Computed values

crystal	symmetry	functional	total (electronic + ionic) dielectric constant	experimental value
alpha-AgK$_2$F$_4$	-	PBEsol+U	5.9	-
BaAgW2O8	P-1	r²SCAN and HSE06	14.7	-
V$_2$O$_5$	Cc	r2SCAN meta-GGA	25.0	V2O5 (Pmmn): static permittivity = 13.84
Sc$_2$S$_3$O$_9$	P6$_3$/m	r2SCAN meta-GGA	7.6	-
SnSO$_4$	Pnma	r²SCAN and r²SCAN+rVV10	14.9	-
MnSrSbF	P4/nmm	PBEsol+U	15.5	-
SnRhNb half-Heusler	-	r2SCAN meta-GGA	31.5	-
K2MgH4	I4/mmm	r2SCAN meta-GGA	7.2	-
Ag$_2$BaS$_2$	P-3m1	r2SCAN meta-GGA	15.0	-
LiAsF$_6$·3H$_2$O	P6$_3$mc	r²SCAN and r²SCAN+rVV10	5.9	-
CdDyCsSe$_3$	Cmcm	r²SCAN and r²SCAN+rVV10	11.4	-
MgCd3S4	P-43m	r²SCAN and r²SCAN+rVV10	8.1	-
orthorhombic antiperovskite Ca$_3$PN	-	r2SCAN meta-GGA	21.5	-
ZnBeS2	P-4m2	r2SCAN meta-GGA	8.0	-
Y4Al4O11	Pm	r2SCAN meta-GGA	19.3	-
gamma-Si3N4	Fd-3m	r2SCAN meta-GGA	12.0	Si3N4 (phase not stated): static permittivity = 7 (298 K)